Computed values

Crystal	Space group	System	measured	Method	Result
PbHfBiLiO$_{6}$	#216	at a pressure of 9 GPa	-	r2SCAN	unit-cell parameter a 8.109 angstrom; crystal density 8.690 g/cm³; nearest-neighbor distance averaged over all atoms 2.176 angstrom; avg. NN distance at the Pb site (6 neighbors) 2.060 angstrom
paraelectric LiNbO3	R-3c	-	LiNbO3 (hexagonal, R3c): formation enthalpy = -1365.2 kJ/mol (298 K)	PBE	ΔE$_{f}$ -2.54 eV/atom